formula & system & theory & remark & ΔE$_{sol}$ per Be, B4 BeO → m-ZrO$_2$ [eV per Be] & change in vacuum-level offset upon doping (face nearer the dopants minus far face) [eV] \\
\hline
substrate-free ZrO$_2$ film with a thickness of 6 cation layers, cut parallel to the (100) plane of the polar Pca21 crystal & polar axis along c, 1×2 supercell, clean surfaces, 1 Be substituting for Zr in the outermost cation layer, 1 O vacancy, both per 51 Å² supercell & r2SCAN on r2SCAN+rVV10 geometries & not checked against measurements & 0.368 & 0.08 \\